DFT results

c-silicon, substitutional W atom, net spin moment: 2 μB for charge 0, 1 μB for charge -1 by HISS + one-dimensional multiphonon theory with HSE06 coupling (remark: such values missed their lab check badly, and real capture can be far faster) -> σn(T = 300 K) for direct multiphonon capture of an electron at a defect of charge 0 6.7e-16 cm²